{"formula": "amorphous InGaZnO4 of low density (5.53 g/cm³)", "case": "O atom (bonded to 2 In, 1 Ga and 1 Zn; 3.73 Å from the defect) (the lower in coupling of 2 such) at interstitial H (charge +1; as a hydroxyl; nearest metals Zn at 2.3 Å, Zn at 2.4 Å, In at 2.5 Å, Ga at 2.7 Å and Ga at 3.4 Å)", "xc": "HSE06 on r2SCAN geometries", "remark": "such values missed their lab check; a learned potential made the glass", "NQCC C_Q for ¹⁷O [MHz]": 2.90}